Calculated properties

Task: estimate the r2SCAN with spin-orbit coupling result for CrO3Tl [No. 62].
Answer: magnetic canting angle θ 0.50 deg and weak ferromagnetic component of the moment per magnetic ion 0.024 μ_B

Task: estimate the r2SCAN+U with spin-orbit coupling result for AgF4Mo [No. 109].
Answer: magnetic canting angle θ 0.45 deg and weak ferromagnetic component of the moment per magnetic ion 0.018 μ_B

Task: estimate the r2SCAN+U with spin-orbit coupling result for perovskite CrInO3.
Answer: magnetic canting angle θ 1.07 deg and weak ferromagnetic component of the moment per magnetic ion 0.055 μ_B

Task: estimate the r2SCAN with spin-orbit coupling result for orthorhombic perovskite CdO3Tc.
Answer: magnetic canting angle θ 1.23 deg and weak ferromagnetic component of the moment per magnetic ion 0.053 μ_B

Task: estimate the r2SCAN+U with spin-orbit coupling result for rhombohedral F3Fe.
Answer: magnetic canting angle θ 0.43 deg and weak ferromagnetic component of the moment per magnetic ion 0.038 μ_B

Task: estimate the r2SCAN+U with spin-orbit coupling result for MgMo2O6Ti [No. 44].
Answer: magnetic canting angle θ 3.29 deg and weak ferromagnetic component of the moment per magnetic ion 0.165 μ_B